## Si₂N₂O, diffusion of interstitial P, orthorhombic, q=-1
HSE06 results
remark: this method missed its lab check
migration barrier (along [0 0 1]): 1.38 eV

## Al₅Y₃O₁₂ (Ia3̄d), diffusion of interstitial W, garnet, q=+2, unpaired electrons: 2
HSE06 results
migration barrier (in all three dimensions): 1.20 eV

## BN, diffusion of the C(N)-V(N) complex, hexagonal, q=0
RPA+ on HSE06's orbitals results
remark: this method missed its lab check
migration barrier (in all three dimensions): 6.05 eV

## Nb₂FeO₆ (Pbcn), V(Fe) migration, ion charge: 2, path: the easiest
r2SCAN+U on a learned potential's paths results
migration barrier: 1.35 eV

## NiSi (Pnma), diffusion of the Cu(Ni)-V(Ni) complex, orthorhombic
r²SCAN results
migration barrier (along [0 1 0]): 2.41 eV
top of the highest hop in which the guest moves: 2.41 eV
upper bound on the migration barrier (in all three dimensions): 2.60 eV

## CdTe, Hf migration by the interstitial mechanism, zinc-blende, charge +4
HSE06 results
remark: this method missed its lab check
migration barrier (in all three dimensions): 1.87 eV

## Sc₂O₃ (Ia3̄), diffusion of interstitial W, bixbyite, q=+2, unpaired electrons: 2
HSE06 results
migration barrier (in all three dimensions): 2.79 eV

## SiC, diffusion of interstitial Hf, 3C, q=+4
HSE06 results
remark: r2SCAN's value in the smaller cell, where this and the later corrections are taken, differs from the larger cell's by 0.23 eV; this method missed its lab check
migration barrier (in all three dimensions): 2.64 eV

## SiGe (F4̄3m), diffusion of interstitial H, ordered zinc-blende, q=-1
HSE06 results
migration barrier (in all three dimensions): 0.89 eV

## SiO₂, diffusion of the F(O)-V(O) complex, α-quartz, q=+1
HSE06 results
remark: r2SCAN's barrier changed by +0.31 eV from the smaller supercell to the larger, so it may not be converged in the cell's size; The r2SCAN search in 72 sites also met a path whose top is at only about 4.1 eV; At the highest saddle the closed shell isn't the lowest electronic state; this method missed its lab check
migration barrier (in all three dimensions): 5.08 eV

## zinc-blende BeSe (F4̄3m), V(Se) migration, ion charge: -2, path: the easiest
HSE06 on a learned potential's paths results
migration barrier: 2.36 eV

## ZrO₂ (P2₁/c), diffusion of interstitial Li, monoclinic, q=+1
HSE06 results
migration barrier (within the (1 0 0) plane): 1.10 eV

## TiO2 (I41/amd), Mn migration by the interstitial mechanism, anatase, charge +3, unpaired electrons: 4
r²SCAN results
migration barrier (in all three dimensions): 0.95 eV

## HfO₂, diffusion of the S(O)-V(O) complex, polar orthorhombic, q=+2
RPA+ on r2SCAN's orbitals results
remark: this method missed its lab check
migration barrier (along [0 0 1]): 1.68 eV

## V₃LaO₉ (P2₁/m), Vac(La) migration, ion charge: 3, path: the easiest
HSE06 on a learned potential's paths results
migration barrier: 2.33 eV

## Si, diffusion of the O(Si)-V(Si) complex, q=0, unpaired electrons: 2
r²SCAN results
remark: If the spin changes on the way, to 0 unpaired electrons, the barrier in r2SCAN could be as low as 1.97 eV; If the spin changes on the way, to 0 unpaired electrons, the barrier in HSE06 could be as low as 2.16 eV; In r2SCAN, in the smaller cell, this record's own spin lies at only 1.89 eV at the highest saddle of the path with 0 unpaired electrons
migration barrier (in all three dimensions): 2.25 eV
top of the highest hop in which the guest moves: 1.81 eV